Within HSE06 on r2SCAN geometries, an O atom (bonded to 1 In, 1 Ga and 1 Zn; 2.22 Å from the defect) at interstitial H (charge +1; as a hydroxyl; nearest metals Zn at 2.5 Å, In at 2.7 Å, Zn at 2.7 Å, In at 2.8 Å and Zn at 2.8 Å) in amorphous InGaZnO_x (In/Ga/Zn molar ratio 3/1/1) (remark: such values missed their lab check; a learned potential made the glass) is found to have a quadrupole coupling C_Q of ¹⁷O of 4.90 MHz.

An O atom (bonded to 3 Ga; 2.35 Å from the defect) at interstitial H (charge -1; as a hydroxyl; nearest metals Ga at 2.4 Å, Ga at 2.5 Å, Ga at 2.9 Å, In at 3.1 Å and Ga at 3.3 Å) in amorphous In-Ga-Zn oxide (In:Ga:Zn = 1:4:1) was studied in DFT (r2SCAN) (remark: such values missed their lab check; a learned potential made the glass; metals trap two of the electrons, and in HSE06 such forms are almost never as stable as charge +1), where its quadrupole coupling C_Q of ¹⁷O equals 4.50 MHz and its field-gradient asymmetry η equals 0.21.

An O atom (bonded to 2 In and 2 Zn at 2.04 to 2.28 Å) in amorphous InGaZnO_x (In/Ga/Zn molar ratio 4/1/1) (defect-free quenched configuration #1) was studied in LAK on r2SCAN geometries (remark: such values missed their lab check; a learned potential made the glass), where its quadrupole coupling C_Q of ¹⁷O equals 1.65 MHz.

Within HSE06 on r2SCAN geometries, an O atom (bonded to 1 In, 1 Ga and 1 Zn; 3.07 Å from the defect) at an O vacancy holding one H (charge -1; as H on metal; the missing O was bonded to 1 In, 1 Ga and 2 Zn; nearest metals Ga at 1.9 Å, Zn at 2.0 Å, Zn at 2.3 Å, In at 2.9 Å and Zn at 3.5 Å) in amorphous InGaZnO_x (In/Ga/Zn molar ratio 1/3/6) (remark: such values missed their lab check; a learned potential made the glass; it may ionize in a larger cell; metals trap two of the electrons, and in HSE06 such forms are almost never as stable as charge +1) is found to have a quadrupole coupling C_Q of ¹⁷O of 4.79 MHz.

An O atom (bonded to 4 In; 3.76 Å from the defect) at an O vacancy holding two H (charge +2; as one H on metal and a hydroxyl; the missing O was bonded to 4 In; nearest metals In at 2.0 Å, In at 2.1 Å, In at 2.7 Å, In at 2.8 Å and In at 3.8 Å) in amorphous In2O3 was studied in HSE06 on r2SCAN geometries (remark: such values missed their lab check; a learned potential made the glass), where its quadrupole coupling C_Q of ¹⁷O equals -3.12 MHz.

An O atom (bonded to 1 In, 2 Ga and 1 Zn; 3.16 Å from the defect) at interstitial H (charge -1; as a hydroxyl; nearest metals Ga at 2.3 Å, In at 2.6 Å, In at 2.7 Å, Ga at 2.7 Å and In at 2.9 Å) in amorphous InGaZnO_x (In/Ga/Zn molar ratio 2/2/1) was studied in HSE06 on r2SCAN geometries (remark: such values missed their lab check; a learned potential made the glass; the structure isn't a minimum in HSE06; metals trap two of the electrons, and in HSE06 such forms are almost never as stable as charge +1), where its quadrupole coupling C_Q of ¹⁷O equals 2.94 MHz.

Within HSE06 on r2SCAN geometries, an O atom (bonded to 1 In and 2 Ga; 3.76 Å from the defect) at interstitial H (charge -1; as a hydroxyl; nearest metals Zn at 2.4 Å, Zn at 2.4 Å, Ga at 2.6 Å, In at 2.9 Å and In at 3.5 Å) in InGaZnO4 in a low-density amorphous state at 5.24 g/cm³ (remark: such values missed their lab check; a learned potential made the glass; it may ionize in a larger cell; metals trap two of the electrons, and in HSE06 such forms are almost never as stable as charge +1) is found to have a quadrupole coupling C_Q of ¹⁷O of 5.24 MHz.

Within DFT (r2SCAN), an O atom (bonded to 2 In, 1 Ga and 1 Zn at 1.89 to 2.32 Å) in amorphous InGaZnO_x (In/Ga/Zn molar ratio 1/2/1) (defect-free quenched configuration #4) (remark: such values missed their lab check; a learned potential made the glass) is found to have a quadrupole coupling C_Q of ¹⁷O of -3.84 MHz and a field-gradient asymmetry η of 0.53.

Within LAK on r2SCAN geometries, an O atom (bonded to 1 In and 3 Zn; 2.94 Å from the defect) (the lower in coupling of 2 such) at an O vacancy (charge 0; the missing O was bonded to 1 In and 4 Zn; nearest metals Zn at 1.7 Å, Zn at 1.7 Å, In at 2.3 Å, Zn at 2.3 Å and Zn at 2.4 Å) in non-crystalline In-Zn oxide of metal composition In:Zn = 1:5 (remark: such values missed their lab check; a learned potential made the glass; it may ionize in a larger cell) is found to have a quadrupole coupling C_Q of ¹⁷O of -2.53 MHz.

Within HSE06 on r2SCAN geometries, an O atom (bonded to 3 In and 1 Zn; 3.19 Å from the defect) at interstitial H (charge -1; as H on metal; nearest metals Zn at 1.7 Å, Zn at 1.8 Å, In at 2.4 Å, In at 3.2 Å and Ga at 3.2 Å) in amorphous In-Ga-Zn oxide (In:Ga:Zn = 4:2:3) (remark: such values missed their lab check; a learned potential made the glass; usually not the lowest form at this charge; includes a lasting rearrangement of the glass) is found to have a quadrupole coupling C_Q of ¹⁷O of 2.70 MHz.

An O atom (bonded to 4 Zn; 3.01 Å from the defect) at interstitial H (charge -1; as a hydroxyl; nearest metals In at 2.6 Å, Zn at 2.6 Å, In at 2.7 Å, Zn at 2.7 Å and In at 2.8 Å) in amorphous InGaZnO_x (In/Ga/Zn molar ratio 5/1/6) was studied in DFT (r2SCAN) (remark: such values missed their lab check; a learned potential made the glass; the structure isn't a minimum in HSE06; it may ionize in a larger cell; metals trap two of the electrons, and in HSE06 such forms are almost never as stable as charge +1), where its quadrupole coupling C_Q of ¹⁷O equals -2.59 MHz and its field-gradient asymmetry η equals 0.28.

An O atom (bonded to 3 In and 1 Zn; 3.44 Å from the defect) at interstitial H (charge +1; as a hydroxyl; nearest metals Zn at 2.2 Å, In at 2.6 Å, In at 2.7 Å, In at 2.8 Å and In at 2.9 Å) in amorphous InGaZnO_x (In/Ga/Zn molar ratio 10/1/1) was studied in HSE06 on r2SCAN geometries (remark: such values missed their lab check; a learned potential made the glass), where its quadrupole coupling C_Q of ¹⁷O equals 2.52 MHz.

Within LAK on r2SCAN geometries, an O atom (bonded to 2 In and 1 Ga at 1.81 to 2.19 Å) in non-crystalline In-Ga oxide of metal composition In:Ga = 3:1 (defect-free quenched configuration #2) (remark: such values missed their lab check; a learned potential made the glass) is found to have a quadrupole coupling C_Q of ¹⁷O of 5.00 MHz.

Within DFT (r2SCAN), an O atom (bonded to 3 Ga at 1.83 to 1.95 Å) in non-crystalline In-Ga oxide of metal composition In:Ga = 1:2 (defect-free quenched configuration #1) (remark: such values missed their lab check; a learned potential made the glass) is found to have a quadrupole coupling C_Q of ¹⁷O of 4.33 MHz and a field-gradient asymmetry η of 0.66.

An O atom (bonded to 2 In, 1 Ga and 1 Zn; 3.32 Å from the defect) at an O vacancy (charge +2; the missing O was bonded to 1 In, 1 Ga and 1 Zn; nearest metals In at 2.8 Å, Zn at 2.9 Å, Ga at 3.1 Å, In at 3.3 Å and Ga at 3.5 Å) in amorphous InGaZnO_x (In/Ga/Zn molar ratio 2/3/1) was studied in HSE06 on r2SCAN geometries (remark: such values missed their lab check; a learned potential made the glass; includes a lasting rearrangement of the glass), where its quadrupole coupling C_Q of ¹⁷O equals -2.82 MHz.

An O atom (bonded to 3 Ga; 3.45 Å from the defect) at an O vacancy holding one H (charge +1; as H on metal; the missing O was bonded to 3 Ga; nearest metals Ga at 1.9 Å, Ga at 2.2 Å, Ga at 2.3 Å, Ga at 3.3 Å and Ga at 3.7 Å) in Ga2O3 in the amorphous state was studied in LAK on r2SCAN geometries (remark: such values missed their lab check; a learned potential made the glass), where its quadrupole coupling C_Q of ¹⁷O equals 6.06 MHz.

Within LAK on r2SCAN geometries, an O atom (bonded to 2 In and 1 Zn; 3.03 Å from the defect) at interstitial H (charge -1; as H on metal; nearest metals In at 1.8 Å, Zn at 2.3 Å, Zn at 2.6 Å, Zn at 2.7 Å and In at 3.2 Å) in non-crystalline In-Zn oxide of metal composition In:Zn = 1:1 (remark: such values missed their lab check; a learned potential made the glass; usually not the lowest form at this charge) is found to have a quadrupole coupling C_Q of ¹⁷O of 4.23 MHz.

An O atom (bonded to 1 In and 3 Zn; 2.91 Å from the defect) at interstitial H (charge -1; as H on metal; nearest metals Ga at 1.7 Å, Zn at 2.0 Å, Zn at 2.4 Å, Zn at 2.8 Å and Zn at 3.2 Å) in amorphous InGaZnO_x (In/Ga/Zn molar ratio 2/1/3) was studied in DFT (r2SCAN) (remark: such values missed their lab check; a learned potential made the glass; usually not the lowest form at this charge; the sign means little, as η is near 1), where its quadrupole coupling C_Q of ¹⁷O equals -2.47 MHz and its field-gradient asymmetry η equals 0.92.

An O atom (of a hydroxyl; neighbours Ga at 1.84 Å (which has 4 O), Zn at 2.14 Å (5 O), In at 2.28 Å (4 O); H at 1.026 Å; 1.03 Å from the defect) at interstitial H (charge -1; as a hydroxyl; nearest metals Ga at 2.4 Å, Ga at 2.6 Å, Zn at 2.6 Å, In at 2.7 Å and In at 2.8 Å) in amorphous InGaZnO_x (In/Ga/Zn molar ratio 5/1/3) was studied in HSE06 on r2SCAN geometries (remark: such values missed their lab check; a learned potential made the glass; it may ionize in a larger cell; metals trap two of the electrons, and in HSE06 such forms are almost never as stable as charge +1; includes a lasting rearrangement of the glass), where its quadrupole coupling C_Q of ¹⁷O equals -4.58 MHz and its field-gradient asymmetry η equals 0.39.

Within DFT (r2SCAN), an O atom (bonded to 3 In and 1 Zn; 2.71 Å from the defect) at an O vacancy (charge 0; the missing O was bonded to 4 In; nearest metals In at 1.7 Å, In at 1.8 Å, In at 2.5 Å, Zn at 2.9 Å and In at 2.9 Å) in non-crystalline In-Zn oxide of metal composition In:Zn = 1:2 (remark: such values missed their lab check; a learned potential made the glass; includes a lasting rearrangement of the glass) is found to have a quadrupole coupling C_Q of ¹⁷O of 2.74 MHz and a field-gradient asymmetry η of 0.51.

An O atom (bonded to 1 In, 2 Ga and 1 Zn; 3.11 Å from the defect) at interstitial H (charge -1; as a hydroxyl; nearest metals Ga at 2.3 Å, Zn at 2.6 Å, Ga at 2.7 Å, Zn at 2.9 Å and Zn at 3.3 Å) in amorphous In-Ga-Zn oxide (In:Ga:Zn = 1:3:2) was studied in LAK on r2SCAN geometries (remark: such values missed their lab check; a learned potential made the glass; metals trap two of the electrons, and in HSE06 such forms are almost never as stable as charge +1), where its quadrupole coupling C_Q of ¹⁷O equals 2.54 MHz.

Within HSE06 on r2SCAN geometries, an O atom (bonded to 3 In and 1 Ga; 2.72 Å from the defect) at an O vacancy (charge +2; the missing O was bonded to 3 In and 1 Ga; nearest metals Ga at 2.0 Å, In at 2.3 Å, In at 2.5 Å, In at 2.7 Å and In at 3.3 Å) in amorphous In-Ga oxide (In:Ga = 1:1) (remark: such values missed their lab check; a learned potential made the glass) is found to have a quadrupole coupling C_Q of ¹⁷O of 1.80 MHz.

Within DFT (r2SCAN), an O atom (bonded to 3 Ga; 2.71 Å from the defect) at an O vacancy holding one H (charge -1; as H on metal; the missing O was bonded to 3 Ga; nearest metals Ga at 1.8 Å, Ga at 1.9 Å, Ga at 2.2 Å, Ga at 3.3 Å and Ga at 3.9 Å) in non-crystalline In-Ga oxide of metal composition In:Ga = 1:5 (remark: such values missed their lab check; a learned potential made the glass; metals trap two of the electrons, and in HSE06 such forms are almost never as stable as charge +1) is found to have a quadrupole coupling C_Q of ¹⁷O of 5.26 MHz and a field-gradient asymmetry η of 0.53.

An O atom (bonded to 4 Zn at 1.98 to 2.09 Å) in non-crystalline In-Zn oxide of metal composition In:Zn = 1:3 (defect-free quenched configuration #1) was studied in HSE06 on r2SCAN geometries (remark: such values missed their lab check; a learned potential made the glass; the sign means little, as η is near 1), where its quadrupole coupling C_Q of ¹⁷O equals -1.68 MHz.